DFT results

r2SCAN meta-GGA gives V6Mo5Sb [Immm] a vanadium 3d density of states at the Fermi energy per eV per vanadium atom of 0.65, a molybdenum 4d density of states at the Fermi energy per eV per molybdenum atom of 0.33, an antimony 5s density of states at the Fermi energy per eV per antimony atom of 0.029 and an antimony 5p density of states at the Fermi energy per eV per antimony atom of 0.23.
r2SCAN meta-GGA predicts that ZnBaLiKF6 [F-43m] has a F 2p orbital occupancy per atom of 5.8 and a barycentre of the filled part of the F 2p band referenced to the valence band edge E_v of -2.13 eV.
r2SCAN meta-GGA predicts that Mg4AgIn3 [P4/mmm] has a λ_dip (reflectance) of 440 nm and a reflectance R(λ_dip) of 77 %.
r2SCAN+rVV10 gives ZrSrBaS4 [I4mm] an electron band mass of 0.29 m_0.
r2SCAN+rVV10 gives Ga4NaI5 [I4/m] an electron density-of-states effective mass of 0.88 m_0, an effective DOS N_c (T = 300 K) of 2.1e+19 cm⁻³, an energy difference between the first and second conduction bands of 0.41 eV, a hole mass of 0.47 m_0, a m_dh* of 1.6 m_0 and a N_v at 300 K of 5.2e+19 cm⁻³.
r2SCAN meta-GGA predicts that Hf2ZnB2 [Cmmm] has an interband ε_2 averaged over 800–2500 nm of 17.
r2SCAN meta-GGA predicts that RuSrF6 [C2] has a nearest-neighbour bond length d(Ru–F) of 1.88 Å and a nearest-neighbour bond length d(Sr–F) of 2.40 Å.
r2SCAN meta-GGA gives Al3PdSr [Pnma] a strontium electric field gradient (V_zz) of 5.40 ×10²¹ V/m², an EFG asymmetry parameter η at the Sr site of 0.24, a Sr quadrupolar coupling constant C_Q (absolute value) of 39.8 MHz, a position of the highest-frequency peak in the strontium NQR spectrum of 6.61 MHz, a palladium electric field gradient (V_zz) of -2.82 ×10²¹ V/m² and an EFG asymmetry parameter η at the Pd site of 0.24.
r2SCAN meta-GGA predicts that Pt6Ni5Ta [Cmmm] has an average Ta Bader charge of 1.80 e, an average Ni Bader charge of 0.32 e and an average Pt Bader charge of -0.57 e.
r2SCAN meta-GGA gives Al2Ca6Sb [Immm] a (ρλ)_max (worst transport axis) of 57.6 ×10⁻¹⁶ Ω m².
r2SCAN+rVV10 predicts that 121Sb Mössbauer spectroscopy of La4SbAs3 [Pmmm] has a δ_IS (Sb, rel. to InSb) of 0.97 mm/s, a quadrupole coupling eQV_zz at the Sb site of 0.95 mm/s, an antimony electric field gradient (V_zz) of -2.17 ×10²¹ V/m² and an EFG asymmetry parameter η at the Sb site of 0.45.
r2SCAN meta-GGA gives Ga4CrV4 [I4/mmm] an average V Bader charge of 0.44 e, an average Cr Bader charge of 0.31 e and an average Ga Bader charge of -0.51 e.
r2SCAN with spin–orbit coupling predicts that SnInNaS4 [I-4] has a hole-band spin splitting of 4 meV, a valence-band linear Rashba/Dresselhaus spin-splitting coefficient of 0.08 eV Å and a magnitude of the conduction-band spin splitting of 0.00 meV.
r2SCAN meta-GGA predicts that LiAuF6 (lithium hexafluoroaurate) [R-3] has an Au 5d orbital occupancy per atom of 7.9, a barycentre of the filled part of the Au 5d band referenced to the valence band edge E_v of -5.11 eV, a F 2p orbital occupancy per atom of 5.5 and a barycentre of the filled part of the F 2p band referenced to the valence band edge E_v of -2.18 eV.
r2SCAN meta-GGA gives Ca5Si2P [I4/mcm] a number of electrons outside the atoms per formula unit of 0.37.
r2SCAN+U gives FeMnSr3O7 [I4mm] an electron band mass of 1.10 m_0.